{"formula": "W2TiVO8", "sg": "Immm", "case": "neutral Ti on the W site (Ti_W), 36-atom host supercell", "xc": "DFT (PBE)", "remark": "not the ground state", "density of states within about 0.4 eV of the Fermi level [states/eV per atom]": 0.398, "spin polarisation near the Fermi level [%]": 31.89, "net spin moment of the cell [μB]": 7.628, "largest spin moment on one atom [μB]": 1.520}